formula; case; functional; remark; result
hexagonal wurtzite AlN containing yttrium on 16.7% of cation sites, arranged as whole columns along [0001]; zero stress, Al₄₀Y₈N₄₈ supercell, homogeneous polarization switching via the layered hexagonal phase; HSE06 on r2SCAN+rVV10 geometries; not checked against measurements; energy barrier for polarization reversal 293.8 meV per formula unit
polar orthorhombic (Pca21) HfO2 with La on 3.12% of the cation sites and V on 3.12% of the cation sites; stress-free, one quasi-random Hf30LaVO64 cell, uniform polarization reversal through the tetragonal structure; HSE06 on r2SCAN+rVV10 geometries; "not checked against measurements; the tetragonal structure is distorted"; energy barrier for polarization reversal 43.1 meV per formula unit
Pca2₁ ZrO₂ with 3.12% Be on cation sites, compensated by vacancies on 1.56% of O sites; (111) film, -2% biaxial strain, one Zr₃₁BeO₆₃ SQS, lowest-barrier unconstrained switching path found, 32 f.u.; DFT-r2SCAN; "not checked against measurements; the path passes a structure below both polar states"; energy barrier for polarization reversal 17.3 meV per formula unit
polar orthorhombic (Pca21) Hf0.5Zr0.5O2 with N on 3.12% of the anion sites and compensating vacancies on 1.56% of the O sites; (111) film at 0% biaxial strain, one quasi-random Hf16Zr16O61N2 cell, uniform polarization reversal with the polar and spacer layers swapping roles; HSE06 on r2SCAN+rVV10 geometries; not checked against measurements; energy barrier for polarization reversal 62.4 meV per formula unit
polar orthorhombic HfO₂ (S.G. 29, Pca21), 3.12% O site vacancies, uncompensated; film normal (111), 0% biaxial strain, Hf₃₂O₆₂ supercell, collective polarization reversal through the tetragonal phase; DFT (LDA); not checked against measurements; "energy barrier for polarization reversal 76.4 meV per formula unit; energy of the switched state referenced to the as-built state, dopants staying on the same sites 0.0 meV per formula unit; Psp (half the switching charge along c) 58.3 μC/cm²"
Li and Ti co-doped wurtzite GaN (2.08% and 4.17% of cation sites, respectively); zero stress, one Ga₄₅Ti₂LiN₄₈ SQS supercell, best unconstrained minimum-energy path found for switching 48 f.u.; HSE06 on r2SCAN+rVV10 geometries; not checked against measurements; energy barrier for polarization reversal 102.5 meV per formula unit
polar orthorhombic (Pca21) HfO2 with Y on 6.25% of the cation sites and Nb on 6.25% of the cation sites; (001) film at +2% biaxial strain, one quasi-random Hf28Y2Nb2O64 cell, uniform polarization reversal with oxygen crossing the cation planes, through Pbcm; HSE06 on r2SCAN+rVV10 geometries; not checked against measurements; energy barrier for polarization reversal 200.7 meV per formula unit
Ca and Zr co-doped wurtzite AlN (8.33% and 8.33% of cation sites, respectively); ε = 0% (biaxial), (0001) film, Al₄₀Ca₄Zr₄N₄₈ SQS supercell, collective wurtzite-to-wurtzite inversion via the layered-hexagonal geometry; r2SCAN+rVV10; not checked against measurements; "energy barrier for polarization reversal 362.6 meV per formula unit; energy of the switched state referenced to the as-built state, dopants staying on the same sites 15.1 meV per formula unit; Psp (half the switching charge along c) 122.1 μC/cm²"
polar orthorhombic (Pca21) ZrO₂ with La on 12.5% of the cation sites and Mo on 6.25% of the cation sites; σ = 0, Zr₂₆La₄Mo₂O₆₄ SQS (one configuration), homogeneous P reversal through P4_2/nmc; HSE06 on r2SCAN+rVV10 geometries; "not checked against measurements; the path passes a structure below both polar states; probably an upper bound; the tetragonal structure is distorted"; energy barrier for polarization reversal 0.9 meV per formula unit
Hf₀.₅Zr₀.₅O₂ (Pca2₁); (011) film, +3% biaxial strain, Hf₁₆Zr₁₆O₆₄ SQS cell, homogeneous polarization switching with polar and spacer layers interchanged; r2SCAN+rVV10; not checked against measurements; "energy barrier for polarization reversal 38.3 meV per formula unit; Psp (half the switching charge along c) 44.2 μC/cm²; projection of the spontaneous electric polarisation onto the film normal 30.3 μC/cm²"
polar orthorhombic (Pca21) Hf₀.₅Zr₀.₅O₂ with Si on 3.12% of the cation sites and Ce on 3.12% of the cation sites; zero stress, single Hf₁₅Zr₁₅SiCeO₆₄ SQS cell, homogeneous polarization switching with polar and spacer layers interchanged; HSE06 on r2SCAN+rVV10 geometries; "not checked against measurements; may be too low, as this method's own top may lie elsewhere; another path to the same state is lower"; energy barrier for polarization reversal 34.9 meV per formula unit
polar orthorhombic (Pca21) HfO2 with N on 3.12% of the anion sites and compensating vacancies on 1.56% of the O sites; (111) film at 0% biaxial strain, Hf32O61N2 cell, lowest unconstrained path found for polarization reversal in 32 formula units; DFT-r2SCAN; not checked against measurements; energy barrier for polarization reversal 57.2 meV per formula unit
polar orthorhombic (Pca21) HfO2 with Ce on 12.5% of the cation sites; (001) film at +2% biaxial strain, one quasi-random Hf28Ce4O64 cell, lowest unconstrained path found for polarization reversal in 32 formula units; DFT (LDA); "not checked against measurements; the path passes a structure below both polar states"; energy barrier for polarization reversal 22.5 meV per formula unit
Pca2₁ ZrO₂ with 6.25% Nd on cation sites, compensated by vacancies on 1.56% of O sites; (111) film, 0% biaxial strain, Zr₃₀Nd₂O₆₃ SQS cell, homogeneous polarization switching with polar and spacer layers interchanged; DFT (LDA); not checked against measurements; "energy barrier for polarization reversal 28.8 meV per formula unit; energy of the switched state referenced to the as-built state, dopants staying on the same sites 22.3 meV per formula unit; Psp (half the switching charge along c) 48.5 μC/cm²"
Pca2₁ Hf₀.₅Zr₀.₅O₂ with 3.12% Ba on cation sites, compensated by vacancies on 1.56% of O sites; (111) film, -2% biaxial strain, Zr₁₆Hf₁₅BaO₆₃ SQS cell, homogeneous polarization switching with polar and spacer layers interchanged; DFT-r2SCAN; not checked against measurements; "energy barrier for polarization reversal 47.0 meV per formula unit; energy of the switched state referenced to the as-built state, dopants staying on the same sites 36.6 meV per formula unit; Psp (half the switching charge along c) 48.9 μC/cm²"
polar orthorhombic (Pca21) ZrO2 with Ca on 3.12% of the cation sites and W on 3.12% of the cation sites; stress-free, one quasi-random Zr30CaWO64 cell, uniform polarization reversal through the tetragonal structure; DFT (LDA); not checked against measurements; "energy barrier for polarization reversal 32.0 meV per formula unit; energy of the switched state referenced to the as-built state, dopants staying on the same sites -3.0 meV per formula unit; Psp (half the switching charge along c) 56.0 μC/cm²"
wurtzite-type AlN containing Si at 6.25% of cation sites and charge-balancing cation vacancies at 2.08% of cation sites; ε = -2% (biaxial), (0001) film, Al₄₄Si₃N₄₈ SQS supercell, collective wurtzite-to-wurtzite inversion via the layered-hexagonal geometry; DFT-r2SCAN; not checked against measurements; "energy barrier for polarization reversal 558.8 meV per formula unit; energy of the switched state referenced to the as-built state, dopants staying on the same sites -0.3 meV per formula unit; Psp (half the switching charge along c) 146.0 μC/cm²"
wurtzite AlN with Zn on 8.33% of the cation sites and Zr on 8.33% of the cation sites; (0001) film at +3% biaxial strain, one quasi-random Al40Zn4Zr4N48 cell, uniform polarization reversal through the layered hexagonal structure; r2SCAN+rVV10; not checked against measurements; "energy barrier for polarization reversal 172.6 meV per formula unit; energy of the switched state referenced to the as-built state, dopants staying on the same sites -2.3 meV per formula unit; Psp (half the switching charge along c) 109.7 μC/cm²"
polar orthorhombic Hf₀.₇₅Zr₀.₂₅O₂ (space group 29) with a cation-site Ge fraction of 3.12%; zero stress, single Hf₂₃Zr₈GeO₆₄ SQS cell, homogeneous polarization switching with polar and spacer layers interchanged; HSE06 on r2SCAN+rVV10 geometries; "not checked against measurements; may be too low, as this method's own top may lie elsewhere; another path to the same state is lower"; energy barrier for polarization reversal 29.8 meV per formula unit
polar orthorhombic (Pca21) ZrO₂ with Ba on 3.12% of the cation sites and W on 3.12% of the cation sites; σ = 0, Zr₃₀BaWO₆₄ SQS (one configuration), homogeneous P reversal through P4_2/nmc; DFT-r2SCAN; not checked against measurements; "energy barrier for polarization reversal 25.7 meV per formula unit; energy of the switched state referenced to the as-built state, dopants staying on the same sites -11.3 meV per formula unit; Psp (half the switching charge along c) 47.1 μC/cm²"
Pca2₁ Hf₀.₇₅Zr₀.₂₅O₂ with 12.5% Y on cation sites, compensated by vacancies on 3.12% of O sites; zero external stress, single Hf₂₁Zr₇Y₄O₆₂ SQS cell, concerted ferroelectric switching by O migration across the cation layers via Pbcm; HSE06 on r2SCAN+rVV10 geometries; not checked against measurements; energy barrier for polarization reversal 197.7 meV per formula unit
polar orthorhombic Hf₀.₂₅Zr₀.₇₅O₂ (space group 29) with a cation-site Ti fraction of 3.12%; zero stress, one Zr₂₄Hf₇TiO₆₄ SQS supercell, best unconstrained minimum-energy path found for switching 32 f.u.; DFT (LDA); "not checked against measurements; its saddle is one of uniform reversal"; energy barrier for polarization reversal 41.6 meV per formula unit
polar orthorhombic (Pca21) HfO₂ with La on 6.25% of the cation sites and V on 6.25% of the cation sites; zero stress, one Hf₂₈La₂V₂O₆₄ SQS supercell, best unconstrained minimum-energy path found for switching 32 f.u.; DFT (LDA); "not checked against measurements; the path passes a structure below both polar states"; energy barrier for polarization reversal 8.5 meV per formula unit
Pca2₁ ZrO₂ with 6.25% La on cation sites, compensated by vacancies on 1.56% of O sites; film orientation (001), biaxial strain -2%, one Zr₃₀La₂O₆₃ SQS, switching path: uniform, via Pbcm, oxygen through the cation planes; DFT-r2SCAN; not checked against measurements; "energy barrier for polarization reversal 122.9 meV per formula unit; energy of the switched state referenced to the as-built state, dopants staying on the same sites 4.9 meV per formula unit; Psp (half the switching charge along c) 64.7 μC/cm²"